{"formula": "α-quartz SiO₂", "sg": "P3₂21", "case": "V_Si defect, charge -1, spin 1/2, about C1 symmetry, nucleus: O with 2 Si at 1.61 Å, 2.5 Å from the atom with the most spin", "xc": "DFT-HSE06", "remark": "this charge is never the stable one", "isotropic ¹⁷O hyperfine coupling a [MHz]": -19.1, "axial ¹⁷O hyperfine coupling b (A∥ = a + 2b) [MHz]": -7.79, "quadrupole coupling eQVzz/h of ¹⁷O [MHz]": -5.51, "field-gradient asymmetry η": 0.04, "net spin on the atom (in its Voronoi cell) [electrons]": 0.041, "net s spin on the atom (in its PAW sphere) [electrons]": 0.003}
{"formula": "Cu in place of one Al atom 4.3 Å below the Al/Rh-terminated RhAl(110) surface", "xc": "RPBE on rescaled rev-vdW-DF2 geometries", "remark": "the same calculation in rev-vdW-DF2 missed its lab check on pure metals", "substitution energy (Cu taken from solid Cu, Al returned to solid Al) [eV]": 1.77}
{"formula": "the reaction Ru(dmpd)2(g) + 14 NH3(g) → Ru(s) + 14 HCN(g) + 25 H2(g)", "case": "dmpd: 2,4-dimethylpentadienyl", "xc": "RPBE//rev-vdW-DF2", "remark": "this method missed its lab check, putting depositions too far uphill", "electronic reaction energy [eV]": 28.58, "reaction free energy with each gas at 1 bar (200 °C) [eV]": 7.46, "reaction free energy with each gas at 1 bar (300 °C) [eV]": 4.25, "reaction free energy with each gas at 1 bar (400 °C) [eV]": 0.97}
{"formula": "Si dangling bond (backed by three Si) near the interface of SiO2 on Si(001) under 1.5% biaxial tension", "case": "located in Si, interface 2 at a distance of 0.9 Å", "xc": "DFT-HSE06", "remark": "one site in one model", "net spin moment (charge state +1) [μB]": 0.00, "length of the Si atom's shortest bond, to Si (charge state +1) [Å]": 2.336, "intrinsic atomic orbital (IAO) charge of the Si atom (charge state +1) [e]": 0.26}
{"formula": "In–Sb pair (neutral atoms, isolated)", "case": "lowest state found, E(AB) − E(A) − E(B)", "xc": "scalar-relativistic LDA", "remark": "not checked against measurements", "interaction energy (1.4 Å apart) [eV]": 46.27, "interaction energy (1.5 Å apart) [eV]": 29.58, "interaction energy (1.6 Å apart) [eV]": 18.65, "interaction energy (1.8 Å apart) [eV]": 6.603, "interaction energy (2 Å apart) [eV]": 1.286, "interaction energy (2.2 Å apart) [eV]": -0.902}
{"formula": "gaseous B(vinyl)", "case": "name: vinylboron", "xc": "r²SCAN-D4//ωB97X-D3(BJ)", "remark": "not checked against measurements", "vertical ionization energy [eV]": 8.22, "adiabatic ionization energy [eV]": 8.10, "vertical electron affinity [eV]": 0.59, "adiabatic electron affinity [eV]": 0.96, "anion vertical detachment energy [eV]": 1.11}
{"formula": "gaseous Si(iPr)F2", "case": "name: difluoro(isopropyl)silicon", "xc": "ωB97M-V//ωB97X-D3(BJ)", "root-mean-square radius of the extra electron's orbital in the relaxed anion [Å]": 1.9}
{"formula": "gaseous MgCl(SH)", "xc": "PBE0-D3(BJ)", "Mg-Cl distance (centre to ligand) [Å]": 2.176, "Mg-S distance (centre to ligand) [Å]": 2.276, "intrinsic atomic orbital charge on the central Mg [e]": 1.53, "Bader charge on the central Mg [e]": 1.65}
{"formula": "bromellite (BeO)", "case": "B_Be defect, lowest-energy structure taken separately for each charge", "xc": "DFT-HSE06", "remark": "not checked against measurements", "lowest principal value of the elastic dipole (positive if it expands the crystal) (charge -3, Fermi level at the valence band top) [eV]": 12.9, "middle principal value of the elastic dipole (positive if it expands the crystal) (charge -3, Fermi level at the valence band top) [eV]": 26.4, "highest principal value of the elastic dipole (positive if it expands the crystal) (charge -3, Fermi level at the valence band top) [eV]": 45.9}
{"formula": "(2×1)-reconstructed Si(100) with one H on every dimer atom after H→Br exchange of 5.1 per nm²", "case": "reaction H(surface) + 1/2 Br2(g) → Br(surface) + 1/2 H2(g), in-plane supercell area: 1.18 nm2", "xc": "r²SCAN+rVV10", "remark": "this method missed its lab check on metals", "mean reaction energy (from zero up to this coverage) [eV]": -1.41}
{"formula": "Pca2₁ HfO₂ with 12.5% Ti on the cation sites", "case": "(001) film, -2% biaxial strain, Hf₂₈Ti₄O₆₄ SQS cell, single domain, axis 1 = long axis, axis 3 ∥ P (fluorite reference)", "xc": "DFT-r2SCAN", "remark": "not checked against measurements", "elastic constant C44 [GPa]": 96, "elastic constant C55 [GPa]": 99, "elastic constant C66 [GPa]": 150}
{"formula": "In-Ga-O in the amorphous phase (In:Ga at. ratio 1:2)", "case": "Ga atom (bonded to 6 O at 1.89 to 2.28 Å), defect-free quenched configuration #2", "xc": "HSE06 on r²SCAN geometries", "remark": "such values missed their lab check; a learned potential made the glass; the sign means little, as η is near 1", "quadrupole coupling C_Q of ⁷¹Ga [MHz]": 13.5}
{"formula": "clean Ge(001)-2×1", "case": "reaction Ga (adatom) + Ge (top layer) → Ga (top layer) + Ge (adatom) (an adatom's exchange into the top layer), 2.56 nm² cell", "xc": "RPBE//r²SCAN+rVV10", "remark": "not checked against measurements", "activation barrier [eV]": 0.73, "reverse barrier [eV]": 0.37}
{"formula": "bimolecular gas-phase addition step H₂ + VOCl₃ → VH(OH)Cl₃", "xc": "transition-state theory with Eckart tunneling on r²SCAN-D4//ωB97X-D3(BJ)", "remark": "not checked against measurements; may be far slower at low pressure", "log10 of the rate constant in cm³ molecule⁻¹ s⁻¹ (100 °C, high-pressure limit)": -37.3, "log10 of the rate constant in cm³ molecule⁻¹ s⁻¹ (200 °C, high-pressure limit)": -32.1, "log10 of the rate constant in cm³ molecule⁻¹ s⁻¹ (300 °C, high-pressure limit)": -28.7, "log10 of the rate constant in cm³ molecule⁻¹ s⁻¹ (400 °C, high-pressure limit)": -26.2}
{"formula": "initially bare monoclinic HfO2(-111), after adsorbing 1.5 HF per nm²", "case": "1.31 nm² cell", "xc": "RPBE//r²SCAN+rVV10", "shift of the vacuum level from the unmodified surface (against the potential deep in the slab) [eV]": -0.01}
{"formula": "gas-phase negative ion formation via e⁻ + AsHI → AsI + H⁻", "xc": "B2GP-PLYP-D3(BJ)//ωB97X-D3(BJ)", "remark": "not checked against measurements", "thermochemical threshold energy at 0 K [eV]": 2.15}
{"formula": "amorphous InGaZnO4 of low density (5.24 g/cm³)", "case": "Ga atom (neighbours O at 1.79, 1.81, 1.85 and 1.86 Å; nearest metal In at 2.88 Å), defect-free, quenched sample 6", "xc": "DFT-r2SCAN", "remark": "not checked against measurements; a learned potential made the glass", "initial-state Ga 1s binding-energy shift (relative to its element's mean in the defect-free film) [eV]": -0.36}
{"formula": "Zr substituting for Ni at the Σ5 (210)[001] symmetric tilt grain boundary in CsCl-type NiAl", "case": "one solute atom per 0.73 nm²", "xc": "DFT-r2SCAN", "remark": "not checked against measurements; a lower, rearranged form isn't counted", "segregation energy from a substitutional site in bulk NiAl (negative if bound) (most stable site) [eV]": -1.64}
{"formula": "reaction Rh(C2H4)2(acac)(g) + 3 (CH3)2NNH2(g) → Rh(s) + 3 CH3NCH2(g) + 2 C2H4(g) + 3 HCN(g) + 2 CO(g) + 13/2 H2(g)", "case": "acac: acetylacetonate", "xc": "rev-vdW-DF2", "remark": "this method missed its lab check, putting depositions too far uphill", "electronic reaction energy [eV]": 8.90, "reaction free energy with each gas at 1 bar (200 °C) [eV]": -1.81, "reaction free energy with each gas at 1 bar (300 °C) [eV]": -3.62, "reaction free energy with each gas at 1 bar (400 °C) [eV]": -5.45}
{"formula": "a-Al₂O₃ with a surface OH coverage of 7.2 per nm²", "case": "reaction MoOF4 → MoOF3* + F* (with one of the surface's OH pulled off it and onto the Mo), 1.11 nm² periodic slab model", "xc": "r²SCAN+rVV10", "remark": "this method missed its lab check on barriers; one patch of a glass that a learned potential made; the slab has a lower form", "transition-state energy (relative to the separated reactants) [eV]": -0.69}
{"formula": "bare rutile-phase TiO₂(110) slab", "case": "etch step SOCl2(g) → Cl (on 1 Ti) + SOCl (on 1 O and 1 Ti) (SOCl2 breaking its S-Cl bond), in-plane supercell area: 1.15 nm2", "xc": "HSE06-D3(BJ)//r²SCAN+rVV10", "remark": "not checked against measurements; sensitive to the slab's thickness", "activation barrier (from the adsorbed state) [eV]": 0.33, "transition-state energy (relative to the separated reactants) [eV]": -0.77, "reverse barrier [eV]": 1.54, "overall barrier (largest rise from any state to a later one) [eV]": 0.33}
{"formula": "α-PbO2-type TiO2 with 1 P for Ti and 1 N for O in 8 formula units", "case": "lowest arrangement found, stress-free, space group P1", "xc": "r²SCAN+rVV10", "remark": "not checked against measurements; the α-PbO2-type cell's phonons weren't tested", "mean bond length of Ti [Å]": 1.930, "effective coordination number of Ti": 5.2, "mean bond length of P [Å]": 1.592, "effective coordination number of P": 3.9}
{"formula": "perovskite-phase SrTiO₃ with Zr occupying 3 of the Ti sites in 8 formula units", "case": "SG P1, 1 SQS cell, unstressed", "xc": "DFT-PBEsol", "remark": "not checked against measurements", "lowest zone-center optical phonon (40-atom cell, no LO-TO splitting) [cm-1]": 47, "highest zone-center optical phonon (40-atom cell, no LO-TO splitting) [cm-1]": 816}
{"formula": "protonolysis reaction Ni(CH₂CHCH₂)₂(g) + N₂H₄(g) → Ni(CH₂CHCH₂)(NH₂NH)(g) + CH₃CHCH₂(g)", "xc": "PBE0-D3(BJ)//ωB97X-D3(BJ)", "remark": "the same calculation in ωB97M-V missed its lab check on activation energies", "activation enthalpy at 298 K (from separated reactants, singlet path) [kJ/mol]": 53.1}